Simulation summary

Task: estimate the transition-state theory on rev-vdW-DF2//r2SCAN+rVV10 (no better than guessing on published processes) result for the initial uptake of GeH4 with no inhibitor on bare Ge(100), with buckled dimers (p(2×2)) versus amorphous SiO2 with 4.1 OH per nm² (precursor at 10 Pa) (remark: this method missed its lab check on sticking probabilities; first steps on ideal surfaces, not a film's selectivity; one patch of a glass that a learned potential made; the limits are for a further step that takes 1 s or no time; the reference surface relaxed to a lower form; the slab has a lower form; this approach missed its lab check on selectivity; uptake on bare Ge may be too low).
Answer: lower-limit uptake-rate ratio of bare germanium to SiO2 at 400 °C (log10 scale) 6.1, lower-limit uptake-rate ratio of bare germanium to SiO2 at 500 °C (log10 scale) 3.8, lower-limit uptake-rate ratio of bare germanium to SiO2 at 600 °C (log10 scale) 2.0, log₁₀ of the bare Ge to SiO2 uptake-rate ratio at 400 °C (upper limit) 8.2, log₁₀ of the bare Ge to SiO2 uptake-rate ratio at 500 °C (upper limit) 7.2 and log₁₀ of the bare Ge to SiO2 uptake-rate ratio at 600 °C (upper limit) 6.5